First-principles data

TiCaSe2 (space group C2/m, No. 12) was studied in r²SCAN, where its atomic volume equals 22.4 Å^3/atom.
In2SrBaSe5 (space group Cmcm, No. 63) was studied in r²SCAN, where its calculated band gap E_g equals 1.25 eV.